First-principles data

[r2SCAN] Sr2ScRuO6 (strontium scandium ruthenium oxide) (space group Fm-3m, cubic) (remark: not the ground state): lattice constant a = 8.004 Å, density = 5.405 g/cm³, mean distance to the nearest neighbour = 2.130 Å
[EAM (force field)] intermetallic Co2Pd2Ni3 (space group C2/m, monoclinic) (remark: without LO-TO splitting): top optical phonon = 256 cm-1